Computed values

At the r2SCAN+rVV10 level, initially bare 4H-SiC(11-20), after adsorbing 29.8 H per nm² (1.07 nm² cell) (remark: a rebuilt layer, which a real surface needn't reach) shows a pre-modification mean Bader charge of surface C that becomes bonded to 1 added H of -2.82 e, a Q$_{Bader}$ (mean, after modification) of surface C bonded to 1 added H of -2.20 e, a ⟨d(C–Si)⟩ of the intact back bonds before modification for surface C bonded to 1 of the added H atoms of 1.849 Å and an avg. C-Si back bond length, modified surface, intact bonds, surface C with 1 added H of 1.868 Å.
According to BEEF-vdW on rescaled rev-vdW-DF2 geometries, Pt in place of one Ti atom 3.1 Å below the Si/Ti-terminated TiSi(210) surface (axes b < c < a) (remark: the same calculation in rev-vdW-DF2 missed its lab check on pure metals) has a reaction energy ΔE for host + Pt(s) → Pt-substituted host + Ti(s) of 1.53 eV and an E$_{segr}$ from a like site at 5.1 Å depth to this site (negative if exothermic) of -0.20 eV.
According to optB88-vdW//rev-vdW-DF2, Si$_{2}$Cl$_{6}$* → 2 SiCl$_{3}$* on Si-terminated tetragonal MoSi$_{2}$(112) with 9.7 O/nm² preadsorbed (1.24 nm² of surface per periodic cell) (remark: the same calculation in rev-vdW-DF2 missed its lab check on clean surfaces' barriers; the surface itself rearranges; counts from the reactant's rearranged layer; the top may be too high, as its layer is in a higher form than the reactant's; the search may have missed a lower arrangement of the layer; may include a further rebuilding of the surface; a lower path may have been missed; only an estimate, as no saddle converged) has an apparent activation energy relative to the gas-phase reactant of 0.97 eV.
At the r2SCAN on HSE06 geometries level, Pt incorporated on the Ti sublattice (Pt$_\text{Ti}$) in tetragonal SrTiO$_{3}$ (charge state -1, total spin 1/2, approximate point group C1) (remark: some of the distortion may be the host's own) shows a total oxygen spin population of 0.27 electrons, a total platinum spin population of 0.56 electrons, a total strontium spin population of -0.01 electrons and a total titanium spin population of 0.17 electrons.
At the hybrid DFT (HSE06) level, Ba on Hf's site next to a vacancy of O in monoclinic HfO2 [P21/c] (on the O site with 3 Hf neighbours at a mean 2.08 Å, net spin 0 μB at charge +2 and 1 μB at charge +1) (remark: one charge is never the lowest (negative U); one vibration describes it poorly; from an extrapolated curve; such values missed their lab check) shows a dimensionless Huang–Rhys coupling constant S for the defect relaxing in charge state +2 from its charge +1 geometry of 47 and a dimensionless Huang–Rhys coupling constant S for the defect relaxing in charge state +1 from its charge +2 geometry of 140.
According to r2SCAN with HSE06 band edges, Re incorporated on the Zr sublattice (Re$_\text{Zr}$) in hafnium zirconium oxide (HfZrO$_{4}$) [Cmmm] has a maximum stable charge state, q$_{max}$ of 3 e.
According to a mean-field microkinetic model on r2SCAN+rVV10//rev-vdW-DF2 (worse than guessing on published processes), thermal ALD of NiAl on Al/Ni-terminated NiAl(110) from Ni(dmap)2, then AlCl3, then H2 (doses: 10 Pa for 2 s then 100 Pa for 10 s then 100 Pa for 10 s, with 5 s purges, dmap: 1-dimethylamino-2-propoxide) (remark: this model missed its lab check; growth from the precursor alone may be false; the model has no sink for the precursor's carbon, so any that stays limits growth; saturation is unsure, as dense layers rebuild the surface; self-limited growth, off the film's composition, with solid Al2O3 favoured; not yet steady) has a net Al atom uptake per ALD cycle at 200 °C of 0.00 atoms/nm² and a net Ni atom uptake per ALD cycle at 200 °C of 0.25 atoms/nm².
At the TASK level, interstitial Si near the interface of HfO2/SiO2 on Si(001) (2.2 Å into the amorphous SiO2 from interface 2, the first interface of SiO2 with HfO2, bonded to 4 O at charge +2, bonded to 2 O at charge 0) (remark: one site in one model; includes a wider rearrangement of the stack; the defect moves or rebonds away from this site; not converged with the cell's size; its depth differs with its charge; the same calculation in HSE06 missed its lab check) shows a defect effective U parameter centered on charge state +1 of -1.27 eV.
At the rev-vdW-DF2 level, the reaction Ir(EtCp)(cod)* → Ir(cyclo[C(CHCH3)CHCHCHCH])(cod)* + H* on Ir(211) precovered with 7.7 NH per nm² (1.82 nm² cell, cod: 1,5-cyclooctadiene) (remark: this method missed its lab check on clean surfaces' barriers; the clean surface was searched harder than the layer; it binds differently on the clean surface) shows a coverage-induced shift of the transition-state energy from its clean-surface value, both relative to the gas phase of 4.04 eV.
According to ωB97M-V with measured sublimation enthalpies, the reaction Co(iPr-amd)2(g) + 7/18 (CH3)2NNH2(g) → Co(s) + 17/9 HiPr-amd(g) + 7/18 CH3NCH2(g) + 5/18 CH3CN(g) + 1/3 HCN(g) (HiPr-amd: N,N'-diisopropylacetamidine, iPr-amd: N,N'-diisopropylacetamidinate) (remark: this method missed its lab check) has a 298 K reaction enthalpy of -0.36 eV.
According to r2SCAN+rVV10, the reaction O-H* + SnCl2 → O-SnCl* + HCl (first ligand exchange) on hydroxylated rutile-SnO$_{2}$(110) carrying 4.7 terminal OH nm⁻² and 4.7 bridging OH nm⁻² (cell cross-section 1.29 nm² parallel to the surface) (remark: sensitive to the slab's thickness) has a TS distance between the H and Cl atoms that become bonded of 1.37 Å, a TS distance between the Sn and O atoms that become bonded of 2.08 Å, a R(O-H) in the transition-state geometry, bond broken of 1.55 Å, a R(Sn-Cl) in the transition-state geometry, bond broken of 3.07 Å and a ν$_{i}$(TS), lower bound of 99 cm^-1.
According to DFT (r2SCAN), the Ni interstitial (Ni$_\text{i}$) in Si$_{2}$CN$_{4}$ [Aea2] (remark: a lower state may be missing) has a Ni local moment for q = +2 (PAW sphere) of 1.53 μ_B, a Ni local moment for q = +1 (PAW sphere) of 0.93 μ_B, a Ni local moment for q = -1 (PAW sphere) of 0.26 μ_B and a Ni local moment for q = -3 (PAW sphere) of 0.02 μ_B.
At the RPBE//rev-vdW-DF2 level, Ru(dmbd)(CO)3 adsorbed on Ru(0001) precovered with 3.8 CO per nm² (1.59 nm² cell, dmbd: 2,3-dimethylbutadiene) (remark: the same calculation in rev-vdW-DF2 missed its lab check on clean surfaces; a ligand is bound by another atom than usual; an adsorbed state may be short-lived) shows a ΔE$_{ads}$ (negative for stable adsorption) of -0.08 eV.
According to HSE06-D3(BJ)//r2SCAN+rVV10 with a ωB97M-V cluster correction, the reaction SiH3Cl(g) → SiH3* + Cl* (dissociative adsorption; SiH3 goes to the Ge atom and Cl to the Sn atom) at neighbouring atoms of two dimers in one row (bare Ge and bare Sn) on otherwise H-covered Ge(001)-2×1 (2.56 nm² cell) (remark: not checked against measurements) has a binding energy before reaction (negative if bound) of -0.60 eV and an energy of reaction, from isolated reactants to product of -1.80 eV.
At the transition-state theory with Eckart tunneling on PBE0-D3(BJ)//ωB97X-D3(BJ) level, the gas-phase protolysis Ta(OH)F4 + H2O → Ta(OH)2F3 + HF (remark: the same calculation in ωB97M-V missed its lab check on rates) shows a log10 of the high-pressure-limit rate constant (cm³ molecule⁻¹ s⁻¹) at 100 °C of -15.5, a log10 of the high-pressure-limit rate constant (cm³ molecule⁻¹ s⁻¹) at 200 °C of -15.0, a log10 of the high-pressure-limit rate constant (cm³ molecule⁻¹ s⁻¹) at 300 °C of -14.7 and a log10 of the high-pressure-limit rate constant (cm³ molecule⁻¹ s⁻¹) at 400 °C of -14.5.
At the rev-vdW-DF2 level, H abstraction from cod, Cu(hfac)(cod)* → Cu(cyclo[CH$_{2}$CH$_{2}$CHCHCH$_{2}$CHCHCH])(hfac)* + H*, on C$_{2}$H$_{5}$-covered (3.8 nm⁻²) θ-CuAl$_{2}$(001) terminated by Al (1.83 nm² cell, cod: 1,5-cyclooctadiene, hfac: hexafluoroacetylacetonate) (remark: the surface itself rearranges; the layer rearranges into a higher form than its reference, and a lower one may exist) shows a TS C···H distance (bond cleavage) of 1.85 Å, a ν$_{imag}$ of the transition state (magnitude, slab frozen) of 576 cm^-1, a net charge on the adsorbate at the saddle point (Bader partitioning) of -3.12 e and a change in forward activation energy on including zero-point energy of -0.22 eV.
At the DFT (r2SCAN) level, an O atom (bonded to 1 In, 1 Ga and 2 Zn; 3.05 Å from the defect) at an O vacancy holding one H (charge -1; as H on metal; the missing O was bonded to 1 In, 1 Ga and 2 Zn; nearest metals In at 2.0 Å, Zn at 2.0 Å, Zn at 2.1 Å, Ga at 2.2 Å and Zn at 3.4 Å) in amorphous In-Ga-Zn oxide (In:Ga:Zn = 1:1:2) (remark: such values missed their lab check; a learned potential made the glass; metals trap two of the electrons, and in HSE06 such forms are almost never as stable as charge +1) shows a C_Q(¹⁷O) of -1.37 MHz and a η$_{Q}$ of 0.43.
According to harmonic transition-state theory on optB88-vdW//rev-vdW-DF2, the formation of 2 OH* from H$_{2}$O$_{2}$* on Mo(110) at a precoverage of 1.8 CH$_{2}$CHCHCH$_{2}$ nm⁻² (1.12 nm² of surface per periodic cell) (remark: the same calculation in rev-vdW-DF2 missed its lab check on clean surfaces' barriers; the layer has a lower arrangement that the search missed; a lower path, on which other bonds change too, may exist; no saddle, as the path falls straight to the products; may be too fast, as any rise to the separated fragments isn't counted; a reactant or product has no intact minimum) has a base-10 logarithm of the per-site reverse rate constant in s⁻¹ at 300 °C and unit coverages of -31.5.
At the DFT (r2SCAN) level, BAs (F-43m) with Si replacing 1.56% of the As atoms (5.7×10²⁰ cm⁻³) (neutral dopants arranged periodically, cell fixed to the undoped r2SCAN cell) (remark: not checked against measurements) shows a mean Δa/a$_{0}$ (free cell) of -0.042 %, a doping-induced linear strain coefficient β (ε = βN) of -0.73 Å3 and a theoretical bandgap shift caused solely by the dopants' lattice strain of -0.001 eV.
According to DFT (r2SCAN), GaSb (F-43m) with Ge replacing 3.12% of the Sb atoms (5.5×10²⁰ cm⁻³) (periodic impurities in the neutral charge state, lattice vectors from r2SCAN+rVV10 before doping) (remark: not checked against measurements) has a change in the Fermi level's distance below the VBM on including SOC (rigid bands of the undoped host holding as many holes) of 0.173 eV.
At the r2SCAN ΔSCF on r2SCAN+rVV10 geometries level, a surface O atom (bonded to H and 3 La; 0.4 Å above the adsorbate-free surface's top heavy atom) beside reacted acetylacetone (enol) (split into C5H7O2 (on La) and H (on O)) on adsorbate-free hexagonal La$_{2}$O$_{3}$(0001) (coverage = 0.83/nm2) (remark: its lab check passed, but had no case like this; other products may be lower; a little less sure, as it converged slowly) shows an O 1s binding energy (referenced to the vacuum level of the adsorbate-free surface, calibrated to one measured line) of 535.81 eV.
According to r2SCAN molecular dynamics, one impact of a neutral 25 eV Ar atom on amorphous SiO$_{2}$ carrying 2.1 Me3SiO and 2.1 OH per square nanometre (normal impact, aimed 0.1 Å from the top Si atom, perpendicular distances of the path 1.55 Å to H 1.8 Å above the top and 1.67 Å to H 1.9 Å above the top, slab temperature 0 K, depth zero at the host's highest atom, positive into the slab, negative above) (remark: the total energy wasn't well conserved; one trajectory, not a mean; a learned potential made the glass) has an instantaneous slab kinetic energy (t = 1.2 fs) of 0.00 eV, an instantaneous slab kinetic energy (t = 7.1 fs) of 0.00 eV, an instantaneous slab kinetic energy (t = 13 fs) of 0.05 eV, an instantaneous slab kinetic energy (t = 19 fs) of 0.64 eV, an instantaneous slab kinetic energy (t = 26.7 fs) of 2.97 eV and an instantaneous slab kinetic energy (t = 31.1 fs) of 6.42 eV.
According to hybrid DFT (HSE06), Al on C's site next to B on C's site in C [Fd-3m] (charge +1, spin 1/2, about Cs symmetry, nucleus: C with 4 C at 1.50 to 1.56 Å, 1.5 Å from the atom with the most spin, mean of 2 alike) (remark: probably depends on the cell's size) has a smallest-magnitude principal component of the carbon-13 HFC tensor of -0.11 MHz, a ¹³C hyperfine tensor eigenvalue with the second-largest absolute value of -10.4 MHz, a ¹³C hyperfine tensor eigenvalue with the largest absolute value of -11.2 MHz and a core polarisation term of the ¹³C isotropic HFCC of -2.71 MHz.
According to PBEsol ΔSCF on r2SCAN geometries, Mg on Ga's site next to interstitial F in wurtzite GaN [P63mc] (charge 0, atom: Mg with 1 F at 1.86 Å, 4 N at 1.98 to 2.38 Å and 2 Ga at 2.71 Å, part of the defect) (remark: such values missed their lab check, which had only other elements; the frozen core may make Mg's shifts 10 to 20% too large) has a Mg 2p core-level shift with respect to Mg_Ga in the -1 charge state of 0.81 eV.